formula	symmetry	theory	m_spin(Cu) [μ_B]	experiment
monoclinic CuO	C2/c	vdW-DF2	0.00	ordered moment = 0.6 μB (monoclinic, for Cu)